DFT results

crystal	case	functional	remark	result
reaction Mo(N(CH3)2)4* → Mo(N(CH3)2)3* + N(CH3)2* on Mo(110) precovered with 4.6 NH per nm²	surface cell area 1.75 nm²	harmonic transition-state theory on RPBE//rev-vdW-DF2	may be too fast, as any rise to the separated fragments isn't counted	log10 of the reactive sticking probability at 300 °C, assuming no blocking by the layer -16.6
rutile TiO<sub>2</sub> supercell (8 formula units) with 2 Al and 2 Ta substituting for Ti atoms	lowest arrangement found, stress-free, space group Imma, the ideal rutile cell's axes a ≤ b	r2SCAN+rVV10	not checked against measurements	cell parameter a 4.577 Å; lattice parameter b 4.577 Å; unit-cell dimension c 2.954 Å; unit-cell volume per formula unit (V/Z) 30.94 Å3; largest departure of a unit-cell angle from 90° 0.2 degrees